Fm-3m silver(110) grown on Pnnm indium monosulfide (010); r2SCAN+rVV10; shortest distance across: 2.49 Å; interface dipole: -1.89 eV
P4/mmm CoPt(100) on Fm-3m PbTe(110), fit 2; r2SCAN+rVV10; shortest distance across: 2.65 Å; interface dipole: 0.538 eV
Im-3m niobium(110) grown on Ima2 Ca2Ga2O5(110); r2SCAN+rVV10; shortest distance across: 2.12 Å; interface dipole: 2.02 eV
P21/m hafnium tritelluride (10-1) grown on R-3m bismuth telluride (0001); r2SCAN+rVV10; shortest distance across: 3.52 Å; interface dipole: 0.0550 eV
Fm-3m silver(100) grown on R-3m RbLaSe2(10-14), lattice match 2; r2SCAN+rVV10; shortest distance across: 2.86 Å; interface dipole: 1.43 eV
P6/mmm TaB2(10-11) on R-3m KYS2(10-14); r2SCAN+rVV10; shortest distance across: 2.55 Å; interface dipole: 1.36 eV
Fm-3m gold(111) grown on Cc dicopper tin trisulfide (010); r2SCAN+rVV10; shortest distance across: 2.48 Å; interface dipole: 0.233 eV
Fm-3m Pd(111) on P63/mmc Na3P(0001); r2SCAN+rVV10; shortest distance across: 2.49 Å; interface dipole: 3.54 eV
Fm-3m Al(110) on C2/c YNbO4(010); r2SCAN+rVV10; shortest distance across: 1.82 Å; interface dipole: 0.600 eV
P213 CoSi(110) on F-43m BP(110); r2SCAN+rVV10; shortest distance across: 1.93 Å; interface dipole: -0.306 eV
Cmcm YGe(001) grown on R-3m Sb2Te2Se(0001); r2SCAN+rVV10; shortest distance across: 2.71 Å; interface dipole: -0.951 eV
Pmmn ruthenium diboride (110) grown on I-42d copper gallium diselenide (110); r2SCAN+rVV10; shortest distance across: 2.09 Å; interface dipole: 0.864 eV
Fm-3m copper(111) grown on P-3m1 CaZn2P2(0001); r2SCAN+rVV10; shortest distance across: 2.35 Å; interface dipole: 0.725 eV
Pm-3n niobium-germanium(100) grown on Cmce Ta3I7(001); r2SCAN+rVV10; shortest distance across: 2.81 Å; interface dipole: -1.12 eV
P-3m1 discandium carbide (0001) grown on C2/m alumina(100); r2SCAN+rVV10; shortest distance across: 2.27 Å; interface dipole: 1.71 eV
Fm-3m palladium(110) grown on Cmc21 strontium pyroniobate (010); r2SCAN+rVV10; shortest distance across: 2.09 Å; interface dipole: 0.812 eV
Fm-3m Au(100) on Fm-3m SrSe(100), fit 2; r2SCAN+rVV10; shortest distance across: 2.76 Å; interface dipole: 1.83 eV
P63/mmc magnesium(0001) grown on Fm-3m barium telluride (100); r2SCAN+rVV10; shortest distance across: 3.01 Å; interface dipole: 0.868 eV
Fm-3m TiN(100) on Pnma SrZrO3(010); r2SCAN+rVV10; shortest distance across: 2.11 Å; interface dipole: 0.302 eV
Pm-3m SrHg(111) on P-3m1 Hf2N2S(0001); r2SCAN+rVV10; shortest distance across: 2.49 Å; interface dipole: -1.17 eV
Im-3m Nb(110) on I-42d CuGaS2(103), fit 4; r2SCAN+rVV10; shortest distance across: 2.39 Å; interface dipole: -0.921 eV
R32 nickel subsulfide (01-12) grown on P42/mnm magnesium bismuthate (110); r2SCAN+rVV10; shortest distance across: 1.81 Å; interface dipole: -1.96 eV
Fm-3m hafnium oxide (110) grown on P6222 chromium disilicide (10-10); r2SCAN+rVV10; shortest distance across: 1.74 Å
Pm-3m TaIr3(100) grown on Cmcm Gd3NbO7(010); r2SCAN+rVV10; shortest distance across: 1.81 Å; interface dipole: 0.385 eV